According to r2SCAN on r2SCAN+rVV10 geometries, a surface Ti atom (bonded to H and 8 Si, and to C of the adsorbate; level with the adsorbate-free surface's top heavy atom) beside reacted Ta(NMe2)5 (split into C8H24N4Ta (on Si and Ti) and C2H6N (on Ti)) on bare (001) surface of C54-TiSi₂ (adsorption density 0.64 nm⁻²) (remark: the thin slab distorts; the surface is metastable, as it has a lower form; other products may be lower) has a Ti Bader charge (ground state) of 1.24 e and a final-state partial charge on Ti from Bader analysis, including the charge of the core hole of 0.83 e.
According to r2SCAN on r2SCAN+rVV10 geometries, a surface Ti atom (bonded to 5 N, and to 2 C of the adsorbate; 0.1 Å below the adsorbate-free surface's top heavy atom) beside intact adsorbed thiophene on bare (100) face of TiN (adsorption density 0.86 nm⁻²) has a Ti Bader charge (ground state) of 1.84 e and a final-state partial charge on Ti from Bader analysis, including the charge of the core hole of 1.47 e.
At the r²SCAN level, a Ti atom (bonded to 1 C at 2.03 Å and 5 N at 2.06 to 2.25 Å; bonded to the added C; in the electrode's outer plane) at C on O's site (2.2 Å into the monoclinic HfO2(010) from the electrode's outer plane) in a stack of monoclinic HfO2(010) between TiN(001) electrodes (remark: one small model of the interface; the stack has a lower, rebuilt form; includes a wider rearrangement of the stack) shows a Ti Bader charge (ground state) of 1.90 e.
According to r2SCAN on r2SCAN+rVV10 geometries, a surface Ti atom (bonded to 5 O, and to O of the adsorbate; 0.6 Å below the adsorbate-free surface's top heavy atom) beside intact adsorbed MoO2Cl2 on bare anatase-phase TiO₂ (101) substrate (adsorption density 0.86 nm⁻²) (remark: partly dissociated, with a bond stretched by over 18%) has a Ti Bader charge (ground state) of 2.31 e and a final-state partial charge on Ti from Bader analysis, including the charge of the core hole of 2.11 e.